DFT results

We ran PET-MAD, by classical dynamics on orthorhombic perovskite CaTiO3 (element: O, temperature: 1200, vacancies: 2) and found that its log₁₀ D*(O) (value or upper bound, 1200 K, 2% O vacancies, uMLIP MD) is -6.47 cm²/s, its log₁₀ of the MD-simulated 1200 K O ionic conductivity σ (O vacancy fraction 2%, universal MLIP, may be an upper limit) is -0.99 S/cm and its activation energy for O diffusion with 2% O vacancies from MD with a universal potential is 0.46 eV.